## pseudomorphic Os overlayer on Au(110)
r2SCAN+rVV10 results
remark: this method missed its lab check on wetting; includes a change of the substrate itself
energy per atom to add monolayer 1 from the unstrained bulk metal (negative if it wets): 3.14 eV
energy per atom to add monolayer 2 from the unstrained bulk metal: 0.05 eV
change in surface energy from the first monolayer, against the bulk metal: 4.24 J/m²
binding energy per atom of the first monolayer against free atoms (positive if bound): 5.42 eV
energy per atom to bury the first monolayer under the substrate's top layer: -0.66 eV

## coherent epitaxial Mg layer on a one-monolayer-thick WSe2 sheet
r2SCAN+rVV10 results
remark: this method missed its lab check on wetting
energy per atom to add monolayer 1 from the unstrained bulk metal (negative if it wets): 0.48 eV
energy per atom to add monolayer 2 from the unstrained bulk metal: 0.08 eV
energy per atom to add monolayer 3 from the unstrained bulk metal: 0.04 eV
change in surface energy from the first monolayer, against the bulk metal: 0.81 J/m²
binding energy per atom of the first monolayer against free atoms (positive if bound): 1.34 eV

## pseudomorphic Nb overlayer on Os(0001)
PBEsol results
remark: the same calculation in r2SCAN+rVV10 missed its lab check on wetting
energy per atom to add monolayer 1 from the unstrained bulk metal (negative if it wets): -0.12 eV
energy per atom to add monolayer 2 from the unstrained bulk metal: 0.23 eV
energy per atom to add monolayer 3 from the unstrained bulk metal: 0.33 eV
change in surface energy from the first monolayer, against the bulk metal: -0.29 J/m²
energy per atom to bury the first monolayer under the substrate's top layer: 0.22 eV

## pseudomorphic Au overlayer on Ag(100)
r2SCAN+rVV10 results
remark: this method missed its lab check on wetting
energy per atom to add monolayer 1 from the unstrained bulk metal (negative if it wets): -0.11 eV
energy per atom to add monolayer 2 from the unstrained bulk metal: 0.06 eV
energy per atom to add monolayer 3 from the unstrained bulk metal: 0.02 eV
change in surface energy from the first monolayer, against the bulk metal: -0.21 J/m²
binding energy per atom of the first monolayer against free atoms (positive if bound): 3.93 eV
energy per atom to bury the first monolayer under the substrate's top layer: -0.02 eV

## pseudomorphic Al overlayer on W(100)
r2SCAN+rVV10 results
remark: this method missed its lab check on wetting; the slab's magnetism may be an artefact
energy per atom to add monolayer 1 from the unstrained bulk metal (negative if it wets): -2.03 eV
energy per atom to add monolayer 2 from the unstrained bulk metal: 0.13 eV
energy per atom to add monolayer 3 from the unstrained bulk metal: -0.27 eV
change in surface energy from the first monolayer, against the bulk metal: -3.25 J/m²
binding energy per atom of the first monolayer against free atoms (positive if bound): 5.77 eV
energy per atom to bury the first monolayer under the substrate's top layer: 2.53 eV

## pseudomorphic W/MgO(100) with a clean substrate surface
PBEsol results
remark: the same calculation in r2SCAN+rVV10 missed its lab check on wetting
energy per atom to add monolayer 1 from the unstrained bulk metal (negative if it wets): 3.60 eV
energy per atom to add monolayer 2 from the unstrained bulk metal: -0.04 eV
energy per atom to add monolayer 3 from the unstrained bulk metal: 0.49 eV
change in surface energy from the first monolayer, against the bulk metal: 6.56 J/m²
binding energy per atom of the first monolayer against free atoms (positive if bound): 5.54 eV

## pseudomorphic Rh on Ir(100)
PBEsol results
remark: the same calculation in r2SCAN+rVV10 missed its lab check on wetting
energy per atom to add monolayer 1 from the unstrained bulk metal (negative if it wets): -0.29 eV
energy per atom to add monolayer 2 from the unstrained bulk metal: 0.07 eV
energy per atom to add monolayer 3 from the unstrained bulk metal: 0.01 eV
change in surface energy from the first monolayer, against the bulk metal: -0.63 J/m²
binding energy per atom of the first monolayer against free atoms (positive if bound): 6.96 eV
energy per atom to bury the first monolayer under the substrate's top layer: 0.30 eV

## pseudomorphic Au overlayer on Pd(100)
r2SCAN+rVV10 results
remark: this method missed its lab check on wetting; the program warned about an electronic state; the slab's magnetism may be an artefact
energy per atom to add monolayer 1 from the unstrained bulk metal (negative if it wets): -0.44 eV
energy per atom to add monolayer 2 from the unstrained bulk metal: 0.00 eV
change in surface energy from the first monolayer, against the bulk metal: -0.93 J/m²
binding energy per atom of the first monolayer against free atoms (positive if bound): 4.26 eV
energy per atom to bury the first monolayer under the substrate's top layer: 0.31 eV

## pseudomorphic Ti on Pt(100)
PBEsol results
remark: the same calculation in r2SCAN+rVV10 missed its lab check on wetting
energy per atom to add monolayer 1 from the unstrained bulk metal (negative if it wets): -0.99 eV
energy per atom to add monolayer 2 from the unstrained bulk metal: -0.26 eV
energy per atom to add monolayer 3 from the unstrained bulk metal: 0.04 eV
change in surface energy from the first monolayer, against the bulk metal: -2.06 J/m²
binding energy per atom of the first monolayer against free atoms (positive if bound): 6.81 eV
energy per atom to bury the first monolayer under the substrate's top layer: -1.79 eV

## pseudomorphic Co on graphene
rev-vdW-DF2 results
remark: the same calculation in r2SCAN+rVV10 missed its lab check on wetting
energy per atom to add monolayer 1 from the unstrained bulk metal (negative if it wets): 1.56 eV
energy per atom to add monolayer 2 from the unstrained bulk metal: -0.14 eV
energy per atom to add monolayer 3 from the unstrained bulk metal: 0.05 eV
change in surface energy from the first monolayer, against the bulk metal: 4.75 J/m²
binding energy per atom of the first monolayer against free atoms (positive if bound): 3.61 eV

## pseudomorphic Zn overlayer on Nb(110)
r2SCAN+rVV10 results
remark: this method missed its lab check on wetting
energy per atom to add monolayer 1 from the unstrained bulk metal (negative if it wets): -0.48 eV
energy per atom to add monolayer 2 from the unstrained bulk metal: 0.06 eV
energy per atom to add monolayer 3 from the unstrained bulk metal: 0.07 eV
change in surface energy from the first monolayer, against the bulk metal: -1.01 J/m²
binding energy per atom of the first monolayer against free atoms (positive if bound): 2.17 eV
energy per atom to bury the first monolayer under the substrate's top layer: 0.88 eV

## pseudomorphic Ir overlayer on W(100)
rev-vdW-DF2 results
remark: the same calculation in r2SCAN+rVV10 missed its lab check on wetting
energy per atom to add monolayer 1 from the unstrained bulk metal (negative if it wets): -0.97 eV
energy per atom to add monolayer 2 from the unstrained bulk metal: 0.78 eV
energy per atom to add monolayer 3 from the unstrained bulk metal: 0.52 eV
change in surface energy from the first monolayer, against the bulk metal: -1.54 J/m²
binding energy per atom of the first monolayer against free atoms (positive if bound): 8.68 eV
energy per atom to bury the first monolayer under the substrate's top layer: 1.30 eV

## pseudomorphic Co overlayer on Pt(111)
rev-vdW-DF2 results
remark: the same calculation in r2SCAN+rVV10 missed its lab check on wetting
energy per atom to add monolayer 1 from the unstrained bulk metal (negative if it wets): 0.42 eV
energy per atom to add monolayer 2 from the unstrained bulk metal: 0.10 eV
energy per atom to add monolayer 3 from the unstrained bulk metal: 0.34 eV
change in surface energy from the first monolayer, against the bulk metal: 0.99 J/m²
binding energy per atom of the first monolayer against free atoms (positive if bound): 4.75 eV
energy per atom to bury the first monolayer under the substrate's top layer: -0.69 eV

## pseudomorphic Mo overlayer on Ru(0001)
PBEsol results
remark: the same calculation in r2SCAN+rVV10 missed its lab check on wetting
energy per atom to add monolayer 1 from the unstrained bulk metal (negative if it wets): 0.17 eV
energy per atom to add monolayer 2 from the unstrained bulk metal: 0.34 eV
energy per atom to add monolayer 3 from the unstrained bulk metal: 0.42 eV
change in surface energy from the first monolayer, against the bulk metal: 0.43 J/m²
binding energy per atom of the first monolayer against free atoms (positive if bound): 6.95 eV
energy per atom to bury the first monolayer under the substrate's top layer: -0.26 eV

## pseudomorphic Mo overlayer on Au(111)
RPBE results
remark: the same calculation in r2SCAN+rVV10 missed its lab check on wetting
energy per atom to add monolayer 1 from the unstrained bulk metal (negative if it wets): 1.69 eV
energy per atom to add monolayer 2 from the unstrained bulk metal: -0.36 eV
energy per atom to add monolayer 3 from the unstrained bulk metal: 0.52 eV
change in surface energy from the first monolayer, against the bulk metal: 3.54 J/m²
binding energy per atom of the first monolayer against free atoms (positive if bound): 3.96 eV
energy per atom to bury the first monolayer under the substrate's top layer: -0.87 eV

## pseudomorphic Pd overlayer on Pt(111)
rev-vdW-DF2 results
remark: the same calculation in r2SCAN+rVV10 missed its lab check on wetting
energy per atom to add monolayer 1 from the unstrained bulk metal (negative if it wets): -0.08 eV
energy per atom to add monolayer 2 from the unstrained bulk metal: -0.03 eV
energy per atom to add monolayer 3 from the unstrained bulk metal: 0.02 eV
change in surface energy from the first monolayer, against the bulk metal: -0.19 J/m²
binding energy per atom of the first monolayer against free atoms (positive if bound): 4.10 eV
energy per atom to bury the first monolayer under the substrate's top layer: -0.05 eV

## pseudomorphic Os overlayer on Al(110)
PBEsol results
remark: the same calculation in r2SCAN+rVV10 missed its lab check on wetting; the first layer mixes with or tears the substrate; includes a change of the substrate itself
energy per atom to add monolayer 1 from the unstrained bulk metal (negative if it wets): -0.04 eV
change in surface energy from the first monolayer, against the bulk metal: -0.06 J/m²
binding energy per atom of the first monolayer against free atoms (positive if bound): 9.50 eV

## pseudomorphic Pt overlayer on Ag(110)
RPBE results
remark: the same calculation in r2SCAN+rVV10 missed its lab check on wetting
energy per atom to add monolayer 1 from the unstrained bulk metal (negative if it wets): 0.68 eV
change in surface energy from the first monolayer, against the bulk metal: 0.87 J/m²
binding energy per atom of the first monolayer against free atoms (positive if bound): 4.15 eV
energy per atom to bury the first monolayer under the substrate's top layer: -0.50 eV

## pseudomorphic Mg overlayer on Zr(0001)
PBEsol results
remark: the same calculation in r2SCAN+rVV10 missed its lab check on wetting
energy per atom to add monolayer 1 from the unstrained bulk metal (negative if it wets): -0.43 eV
energy per atom to add monolayer 2 from the unstrained bulk metal: -0.08 eV
energy per atom to add monolayer 3 from the unstrained bulk metal: -0.05 eV
change in surface energy from the first monolayer, against the bulk metal: -0.78 J/m²
binding energy per atom of the first monolayer against free atoms (positive if bound): 2.14 eV
energy per atom to bury the first monolayer under the substrate's top layer: 0.76 eV

## pseudomorphic Zr overlayer on V(100)
r2SCAN+rVV10 results
remark: this method missed its lab check on wetting; the slab's magnetism may be an artefact
energy per atom to add monolayer 1 from the unstrained bulk metal (negative if it wets): -0.44 eV
energy per atom to add monolayer 2 from the unstrained bulk metal: 0.34 eV
energy per atom to add monolayer 3 from the unstrained bulk metal: -0.10 eV
change in surface energy from the first monolayer, against the bulk metal: -0.79 J/m²
binding energy per atom of the first monolayer against free atoms (positive if bound): 6.39 eV
energy per atom to bury the first monolayer under the substrate's top layer: 0.96 eV

## pseudomorphic W on Mo(100)
RPBE results
remark: the same calculation in r2SCAN+rVV10 missed its lab check on wetting
energy per atom to add monolayer 1 from the unstrained bulk metal (negative if it wets): 0.43 eV
energy per atom to add monolayer 2 from the unstrained bulk metal: 0.06 eV
energy per atom to add monolayer 3 from the unstrained bulk metal: -0.02 eV
change in surface energy from the first monolayer, against the bulk metal: 0.69 J/m²
binding energy per atom of the first monolayer against free atoms (positive if bound): 7.22 eV
energy per atom to bury the first monolayer under the substrate's top layer: -0.46 eV

## pseudomorphic W on Rh(111)
rev-vdW-DF2 results
remark: the same calculation in r2SCAN+rVV10 missed its lab check on wetting
energy per atom to add monolayer 1 from the unstrained bulk metal (negative if it wets): 0.33 eV
energy per atom to add monolayer 2 from the unstrained bulk metal: 0.38 eV
energy per atom to add monolayer 3 from the unstrained bulk metal: 0.50 eV
change in surface energy from the first monolayer, against the bulk metal: 0.85 J/m²
binding energy per atom of the first monolayer against free atoms (positive if bound): 8.40 eV
energy per atom to bury the first monolayer under the substrate's top layer: -0.92 eV

## pseudomorphic Zn on Ir(110)
r2SCAN+rVV10 results
remark: this method missed its lab check on wetting
energy per atom to add monolayer 1 from the unstrained bulk metal (negative if it wets): -1.57 eV
energy per atom to add monolayer 2 from the unstrained bulk metal: 0.08 eV
energy per atom to add monolayer 3 from the unstrained bulk metal: -0.16 eV
change in surface energy from the first monolayer, against the bulk metal: -2.41 J/m²
binding energy per atom of the first monolayer against free atoms (positive if bound): 3.25 eV
energy per atom to bury the first monolayer under the substrate's top layer: 1.19 eV

## pseudomorphic Au overlayer on Fe(100)
rev-vdW-DF2 results
remark: the same calculation in r2SCAN+rVV10 missed its lab check on wetting
energy per atom to add monolayer 1 from the unstrained bulk metal (negative if it wets): -0.67 eV
energy per atom to add monolayer 2 from the unstrained bulk metal: 0.01 eV
energy per atom to add monolayer 3 from the unstrained bulk metal: 0.04 eV
change in surface energy from the first monolayer, against the bulk metal: -1.36 J/m²
binding energy per atom of the first monolayer against free atoms (positive if bound): 4.04 eV
energy per atom to bury the first monolayer under the substrate's top layer: 1.18 eV

## pseudomorphic Nb overlayer on Al(100)
r2SCAN+rVV10 results
remark: this method missed its lab check on wetting
energy per atom to add monolayer 1 from the unstrained bulk metal (negative if it wets): 0.48 eV
energy per atom to add monolayer 2 from the unstrained bulk metal: 0.08 eV
energy per atom to add monolayer 3 from the unstrained bulk metal: 0.11 eV
change in surface energy from the first monolayer, against the bulk metal: 0.96 J/m²
binding energy per atom of the first monolayer against free atoms (positive if bound): 6.28 eV
energy per atom to bury the first monolayer under the substrate's top layer: -0.91 eV

## pseudomorphic Re overlayer on Nb(110)
RPBE results
remark: the same calculation in r2SCAN+rVV10 missed its lab check on wetting
energy per atom to add monolayer 1 from the unstrained bulk metal (negative if it wets): 0.26 eV
energy per atom to add monolayer 2 from the unstrained bulk metal: 0.59 eV
energy per atom to add monolayer 3 from the unstrained bulk metal: 0.17 eV
change in surface energy from the first monolayer, against the bulk metal: 0.54 J/m²
binding energy per atom of the first monolayer against free atoms (positive if bound): 6.78 eV
energy per atom to bury the first monolayer under the substrate's top layer: -0.44 eV

## pseudomorphic Rh overlayer on Pt(111)
PBEsol results
remark: the same calculation in r2SCAN+rVV10 missed its lab check on wetting
energy per atom to add monolayer 1 from the unstrained bulk metal (negative if it wets): 0.38 eV
energy per atom to add monolayer 2 from the unstrained bulk metal: -0.06 eV
energy per atom to add monolayer 3 from the unstrained bulk metal: 0.03 eV
change in surface energy from the first monolayer, against the bulk metal: 0.92 J/m²
binding energy per atom of the first monolayer against free atoms (positive if bound): 6.29 eV
energy per atom to bury the first monolayer under the substrate's top layer: -0.41 eV

## pseudomorphic Ir overlayer on Ta(110)
PBEsol results
remark: the same calculation in r2SCAN+rVV10 missed its lab check on wetting
energy per atom to add monolayer 1 from the unstrained bulk metal (negative if it wets): -0.44 eV
energy per atom to add monolayer 2 from the unstrained bulk metal: 0.80 eV
energy per atom to add monolayer 3 from the unstrained bulk metal: 0.35 eV
change in surface energy from the first monolayer, against the bulk metal: -0.92 J/m²
binding energy per atom of the first monolayer against free atoms (positive if bound): 8.81 eV
energy per atom to bury the first monolayer under the substrate's top layer: 0.02 eV

## pseudomorphic Co overlayer on Ti(0001)
PBEsol results
remark: the same calculation in r2SCAN+rVV10 missed its lab check on wetting; the slab's magnetism may be an artefact
energy per atom to add monolayer 1 from the unstrained bulk metal (negative if it wets): 0.12 eV
energy per atom to add monolayer 2 from the unstrained bulk metal: 0.80 eV
energy per atom to add monolayer 3 from the unstrained bulk metal: 0.47 eV
change in surface energy from the first monolayer, against the bulk metal: 0.27 J/m²
binding energy per atom of the first monolayer against free atoms (positive if bound): 5.70 eV
energy per atom to bury the first monolayer under the substrate's top layer: -0.29 eV

## pseudomorphic V on Al(110)
rev-vdW-DF2 results
remark: the same calculation in r2SCAN+rVV10 missed its lab check on wetting
energy per atom to add monolayer 1 from the unstrained bulk metal (negative if it wets): 1.07 eV
energy per atom to add monolayer 2 from the unstrained bulk metal: 0.40 eV
energy per atom to add monolayer 3 from the unstrained bulk metal: -0.36 eV
change in surface energy from the first monolayer, against the bulk metal: 1.48 J/m²
energy per atom to bury the first monolayer under the substrate's top layer: -1.20 eV

## pseudomorphic Nb/ZrN(100) with a clean substrate surface
rev-vdW-DF2 results
remark: the same calculation in r2SCAN+rVV10 missed its lab check on wetting
energy per atom to add monolayer 1 from the unstrained bulk metal (negative if it wets): 1.11 eV
energy per atom to add monolayer 2 from the unstrained bulk metal: -0.23 eV
energy per atom to add monolayer 3 from the unstrained bulk metal: -0.29 eV
change in surface energy from the first monolayer, against the bulk metal: 1.70 J/m²

## pseudomorphic W/ZrN(100) with a clean substrate surface
r2SCAN+rVV10 results
remark: this method missed its lab check on wetting
energy per atom to add monolayer 1 from the unstrained bulk metal (negative if it wets): 2.82 eV
energy per atom to add monolayer 2 from the unstrained bulk metal: -1.03 eV
energy per atom to add monolayer 3 from the unstrained bulk metal: 0.52 eV
change in surface energy from the first monolayer, against the bulk metal: 4.32 J/m²
binding energy per atom of the first monolayer against free atoms (positive if bound): 5.53 eV